First-principles data

Crystal	Space group	System	Functional	Remark	Result
guanajuatite (bismuth selenide)	-	uniaxial [010] strain of +1.5%, laterally clamped	GFN1-xTB (tight binding)	doubtful: it relaxed to a cell whose proportions differ from the given one's by over 8%	energy relative to the unstrained cell 1.758 meV/atom; uniaxial stress, positive in tension 1.471 GPa
ordered Ni2Si0.5Ge0.5	Pmn21	-	r²SCAN	-	elastic Debye temperature 406.7 K